{"compound": "HfSiC₂", "space_group": "P6₃mc, #186", "system": "biaxially strained by +1.5% in the (10-10) plane", "method": "PBE+SOC", "energy relative to the unstrained cell [meV/atom]": 5.742, "mean in-plane stress, positive in tension [GPa]": 4.550}
{"compound": "Ce₂ZrO₆", "space_group": "Immm, #71", "system": "biaxially strained by +1.5% in the (100) plane", "method": "DFT-PBE", "energy relative to the unstrained cell [meV/atom]": 4.904, "mean in-plane stress, positive in tension [GPa]": 4.307}
{"compound": "PtSSe", "system": "sheet, -3% biaxial strain in its plane", "method": "GFN1-xTB (tight binding)", "energy relative to the unstrained cell [meV/atom]": 15.23, "mean in-plane stress, positive in tension [N/m]": -2.194}
{"compound": "Lu₂CoRu₅B₄", "space_group": "Cmmm, #65", "system": "+2% biaxial strain in (010), no Poisson relaxation", "method": "PET-OMAD-S (machine-learned potential)", "energy relative to the unstrained cell [meV/atom]": 14.90, "mean in-plane stress, positive in tension [GPa]": 9.212}
{"compound": "ordered Al₀.₅In₀.₅GaO₃", "space_group": "P-3m1, #164", "system": "+1% biaxial strain in (0001), no Poisson relaxation", "method": "PET-MAD-S 1.6 (machine-learned potential)", "energy relative to the unstrained cell [meV/atom]": 3.371, "mean in-plane stress, positive in tension [GPa]": 4.938}
{"compound": "ordered CoGe₀.₂₅Si₀.₇₅", "space_group": "R3, #146", "system": "+1% strain applied along the [0001] axis", "method": "DFT (LDA)", "energy relative to the unstrained cell [meV/atom]": 1.002, "uniaxial stress, positive in tension [GPa]": 3.020}
{"compound": "SiGe3O8", "space_group": "Immm", "system": "+3% biaxial strain in the (001) plane", "method": "rigid-ion Morse (force field)", "energy relative to the unstrained cell [meV/atom]": 31.44, "mean in-plane stress, positive in tension [GPa]": 17.33}
{"compound": "ilmenite-type lithium niobate", "system": "biaxially strained by -1.2% in the (0001) plane", "method": "PET-OMat-S (machine-learned potential)", "energy relative to the unstrained cell [meV/atom]": 2.950, "mean in-plane stress, positive in tension [GPa]": -3.451}
{"compound": "CuSn₄", "space_group": "Ccce, #68", "system": "biaxially strained by -3% in the (010) plane", "method": "PET-MAD-S 1.6 (machine-learned potential)", "remark": "doubtful", "energy relative to the unstrained cell [meV/atom]": 17.23, "mean in-plane stress, positive in tension [GPa]": -3.844}
{"compound": "PbSiCSn", "space_group": "Pmm2", "system": "-2% uniaxial strain along [010]", "method": "rev-vdW-DF2", "remark": "doubtful", "energy relative to the unstrained cell [meV/atom]": 2.697}
{"compound": "GdYO₂", "space_group": "R3m, #160", "system": "+2% biaxial strain in (0001), no Poisson relaxation", "method": "MACE-MPA-0 (machine-learned potential)", "energy relative to the unstrained cell [meV/atom]": 9.694, "mean in-plane stress, positive in tension [GPa]": 3.846}
{"compound": "ordered MoS₁.₇₅Se₀.₂₅", "space_group": "Cm, #8", "system": "biaxially strained by +1.6% in the (100) plane", "method": "PET-OMAD-S+D3(BJ) (machine-learned potential)", "energy relative to the unstrained cell [meV/atom]": 7.238, "mean in-plane stress, positive in tension [GPa]": 4.322}